compound; space group; case; expt.; method; remark; surface energy [J/m²]
InGaPSb; R3m; (11-20) surface, 6.4 Å film; -; r2SCAN+SOC; doubtful: it includes the strain energy of another functional's geometry; 0.43
wurtzite indium mononitride(11-20) surface; #186; 8.8 Å thin film; -; PBE; doubtful: it includes the strain energy of another functional's geometry; 1.30
galena (lead monosulfide); -; (110) face, 4.2 Å thin film; -; PET-MAD-S 1.6 (machine-learned potential); -; 0.22
rock-salt CsF; Fm-3m; (110) surface, 8.4 Å film; -; PBE; doubtful: it includes the strain energy of another functional's geometry; 0.21
Ge3SSeTe; P3m1; (11-20) surface, 9.9 Å film; -; PBEsol; -; 0.35
fcc copper(001) surface; -; 10.7 Å thin film; Cu (Fm-3m): mean surface energy 1.78 J/m²; MACE-MPA-0 (machine-learned potential); -; 1.42
Pb2SSe; R-3m; (11-20) surface, 4.3 Å film; -; LDA; doubtful: it includes the strain energy of another functional's geometry; 0.41
MgCdSTe; R3m; (11-20) surface, 6.5 Å film; -; SevenNet-0 (machine-learned potential); -; 0.30
hcp Ir; P63/mmc; (0001) surface, 20.0 Å film; -; CHGNet 0.3.0 (machine-learned potential); -; 1.70
In (indium metal); #194; (10-10) face, 14.5 Å thin film; In (I4/mmm): mean surface energy 0.63 J/m² (generally measured just below the melting point); PBE; doubtful: it includes the strain energy of another functional's geometry; 0.29
BaSrHfZrO6(100) surface; #82; 11.7 Å thin film; -; PBEsol; doubtful: it includes the strain energy of another functional's geometry; 1.25
CdV2O6 (cadmium metavanadate); #12; (010) face, 7.2 Å thin film; -; PBE+D2; doubtful: it includes the strain energy of another functional's geometry; 0.61
HfTiNbN3(010) surface; #44; 8.7 Å thin film; -; vdW-DF; doubtful: it includes the strain energy of another functional's geometry; 1.31
ZrTiSi4; F222; (110) surface, 8.5 Å film; -; WC; doubtful: it includes the strain energy of another functional's geometry; 2.30
WC-type niobium(III) nitride(11-20) surface; -; 7.4 Å thin film; -; LDA; doubtful: it includes the strain energy of another functional's geometry; 3.32
W3Mo2; Fmmm; (010) surface, 6.7 Å film; -; PET-OMat-S (machine-learned potential); -; 3.07
CrB-type CaSi; Cmcm; (001) surface, 5.8 Å film; -; PET-OMat-S (machine-learned potential); -; 0.89
ZrGa2-type TiAl2(100) surface; -; 9.8 Å thin film; -; r2SCAN+D3(BJ)-ATM; -; 2.10
CsCl (caesium chloride); #221; (110) face, 16.8 Å thin film; -; PBE; doubtful: it includes the strain energy of another functional's geometry; 0.09
B2 muriate of potash(110) surface; #221; 10.8 Å thin film; KCl (Fm-3m): surface energy 0.11 J/m² (298 K); PBE; -; 0.18
NbV; Cmmm; (010) surface, 4.6 Å film; -; PBEsol; doubtful: it includes the strain energy of another functional's geometry; 2.44
MnPBr(100) surface; #29; 5.8 Å thin film; -; PBE; not the ground state; 0.01
AgCuAl(010) surface; #44; 6.3 Å thin film; -; PBEsol; -; 1.50
Ir2Co3(001) surface; #71; 12.9 Å thin film; -; PET-OMat-S (machine-learned potential); -; 2.58
Au3CuSn4(100) surface; #12; 10.8 Å thin film; -; PET-OMAD-S (machine-learned potential); -; 0.95
alpha-TiPt(001) surface; -; 4.8 Å thin film; -; PBEsol; -; 1.91
CaZn2P2(11-20) surface; #164; 8.0 Å thin film; -; WC; doubtful: it includes the strain energy of another functional's geometry; 0.86
FeNiSi2(001) surface; #4; 13.4 Å thin film; -; PET-OMAD-S (machine-learned potential); -; 2.88
orthorhombic platinum monogermanide(010) surface; -; 3.7 Å thin film; -; PBEsol; -; 0.96
K (elemental potassium); #229; (001) face, 15.6 Å thin film; K (bcc, Im-3m): mean surface energy 0.149 J/m²; r2SCAN+rVV10; doubtful: it includes the strain energy of another functional's geometry; 0.14
cubic SrF2; Fm-3m; (110) surface, 12.2 Å film; SrF2 (fluorite, Fm-3m): surface energy 0.26 J/m² (controlled cleavage); PBEsol; -; 0.58
HfZrN2(110) surface; #123; 9.1 Å thin film; -; PET-OMAD-S (machine-learned potential); -; 1.41